We ran r2SCAN with HSE06 band edges on an oxygen monovacancy (VO) in La3Mo4O16F in P-1, triclinic (Wyckoff position 2i (0.45, 0.83, 0.0)) (remark: further charges may be stable) and found that its zero-phonon line energy E_ZPL for capture of a hole by the defect with charge +1 is 3.40 eV, its dFC (hole capture, initial charge state +1) is 0.87 eV, its average phonon energy for hole capture in charge state +1 is 76 meV, its classical barrier ΔEb for non-radiative hole capture in the +1 charge state is 1.82 eV, its luminescence band maximum for radiative capture of a hole by the defect with charge +1 is 2.52 eV and its 300 K emission peak width (FWHM) for capture of a VBM hole by the +1 charge state is 0.64 eV. When a sulfur monovacancy (VS) in wurtz-kesterite Ag2ZnSiS4 (site 2a: 0.82 0.34 0.72) is calculated with DD-RSH-CAM (remark: further charges may be stable), the ε(0/2+) − Ev is 1.25 eV and the Ec − ε(0/2+) is 2.29 eV. When a magnesium-on-aluminum substitution (MgAl) in GaAl3O6 in R-3, rhombohedral (on the 6c site with fractional coordinates (0, 0, 0.43)) is calculated with r2SCAN with HSE06 band edges (remark: further charges may be stable), the full width at half maximum of the emission band at 300 K for electron capture at charge 0 is 0.79 eV. When a tin monovacancy (VSn) in kiddcreekite Cu6SnWS8 is calculated with r2SCAN with HSE06 band edges, the number of unpaired electrons in the +2 charge state is 0.00, the number of unpaired electrons in the +1 charge state is 1, the number of unpaired electrons in the 0 charge state is 0.00 and the number of unpaired electrons in the -3 charge state is 1. When As on Ge's site next to As on Ge's site in diamond-cubic Ge in Fd-3m is calculated with HSE06 hybrid DFT (remark: shallow levels aren't counted), the q_max (most positive stable charge) is 2 e and the min. stable charge state is 0 e. We ran HSE06 hybrid DFT on the complex formed by a fluorine-on-oxygen substitution and a zirconium-on-silicon substitution (FO–ZrSi) in α-quartz silica and found that its total magnetic moment in charge state +1 is 0 μB and its total magnetic moment in charge state -1 is 0 μB. We ran r2SCAN with HSE06 band edges on Er on Y's site in YZn3N3 in P63/mmc (in equilibrium with the phases into which the crystal would decompose) and found that its defect formation energy at mid-gap is 0.04 eV. We ran r2SCAN+rVV10 with HSE06 band edges on a selenium self-interstitial (Se_{i}) in SbAsSe3 in Pnma, orthorhombic and found that its ε(0/2+) − Ev is 0.58 eV, its Ec − ε(0/2+) is 0.35 eV, its ε(2-/0) − Ev is 0.88 eV and its Ec − ε(2-/0) is 0.05 eV. When a magnesium-on-thulium substitution (MgTm) in Na3Tm2InSe6 in C2/m, monoclinic is calculated with r2SCAN+rVV10 with HSE06 band edges (remark: further charges may be stable; 4f levels left out), the ε(1-/0) − Ev is 0.36 eV and the Ec − ε(1-/0) is 1.84 eV. When the (0 0 1) facet of Nb4FeSi in P4/mcc, tetragonal (outermost layer a half-occupied layer of FeSi, subsurface 4 Nb) is calculated with r2SCAN meta-GGA, the E_vac − EF is 4.3 eV. We ran r2SCAN meta-GGA on the (0 1 0) facet of Ga2Si2O7 in P2_1/c, monoclinic (outermost layer 2 O, subsurface Ga) and found that its height of occupied surface states above the valence-band maximum (VBM) is 0.25 eV, its bulk CBM minus lowest unoccupied surface-state energy is 0.77 eV and its half the trace of the surface stress tensor (tensile positive) is 6.6 N/m. When the (0 0 1) facet of Cs2WO4 (cesium tungstate) in Pnma, orthorhombic (outermost layer Cs, subsurface 2 O, from the bulk band edges) is calculated with r2SCAN meta-GGA, the EA is 0.2 eV. We ran r2SCAN+rVV10 with HSE06 band edges on a selenium monovacancy (VSe) in CsCdAsSe3 in P2_1/c, monoclinic (crystallographic site 4e, x/a = 0.21, y/b = 0.11, z/c = 0.47) (remark: further charges may be stable) and found that its ε(1+/2+) − Ev is 0.56 eV, its Ec − ε(1+/2+) is 2.27 eV, its ε(0/1+) − Ev is 0.94 eV and its Ec − ε(0/1+) is 1.89 eV. When interstitial Rh in ScRhF6 in R-3 is calculated with r2SCAN with HSE06 band edges, the zero-phonon line energy E_ZPL for capture of a hole by the defect with charge 0 is 2.65 eV, the dFC (hole capture, initial charge state 0) is 1.30 eV, the average phonon energy for hole capture in charge state 0 is 38 meV, the classical barrier ΔEb for non-radiative hole capture in the 0 charge state is 0.35 eV, the luminescence band maximum for radiative capture of a hole by the defect with charge 0 is 1.34 eV and the 300 K emission peak width (FWHM) for capture of a VBM hole by the 0 charge state is 0.66 eV. We ran r2SCAN+rVV10 on the (11-21) facet of Zn3In2S6 in P3m1, trigonal (outermost layer ZnS, subsurface S, In and S) and found that its mean surface excess energy per unit area is 0.64 J/m^2 and its average of the principal surface stresses (mean of both faces, tension positive) is 0.3 N/m. We ran HSE06 hybrid DFT on the (1 1 0) facet of Sr2YTaO6 (strontium yttrium tantalate) in I4/m, tetragonal (outermost layer O, subsurface 2 Sr, from the bulk band edges) and found that its ionization potential is 5.5 eV. We ran RPA+ on HSE06's orbitals on diffusion of interstitial chlorine in ordered zinc-blende InGaAs2 (singly positive) (remark: The program warned of gap_may_close; not checked against measurements) and found that its (0 0 1) in-plane migration barrier is 1.18 eV. When the (0 0 1) facet of Co5Al4Si in P4/mmm, tetragonal (outermost layer Co, subsurface Si) is calculated with r2SCAN meta-GGA, the E_vac − EF is 4.4 eV. When a randomly mixed alloy of Ag1.75Cu0.25CdSiS4 in Pmn2_1, orthorhombic is calculated with r2SCAN meta-GGA, the cell volume per atom is 22 A^3/atom. We ran HSE06 hybrid DFT on the hydrogen interstitial (H_{i}) in Zn2VN3 in Cmc2_1, orthorhombic and found that its ε(0/1+) − Ev is 2.18 eV and its Ec − ε(0/1+) is 0.17 eV. When SnGeO4 in Cmmm, orthorhombic is calculated with r2SCAN meta-GGA, the cell volume per atom is 11 A^3/atom. In the lab, SnO2 (P42/mnm) shows an ionisation energy of 8.6 eV. When the (0 1 0) facet of SnO2 (tin dioxide) in Pbcn, orthorhombic (outermost layer 2 O, subsurface 2 Sn, from the bulk band edges) is calculated with r2SCAN meta-GGA, the ionization potential is 7.7 eV. We ran r2SCAN+rVV10 with HSE06 band edges on a sulfur monovacancy (VS) in tungstenite (tungsten disulfide) in P6_3/mmc, hexagonal (growth conditions giving the lowest defect formation energy) and found that its defect formation energy at mid-gap is 1.87 eV. When a neutral oxygen monovacancy (VO) in BiTaO4 (bismuth tantalate) in Pnna, orthorhombic (Wyckoff 8e, x = 0.08, y = 0.1, z = 0.91, oxygen-rich growth conditions) is calculated with r2SCAN meta-GGA, the energy of formation is 4.4 eV.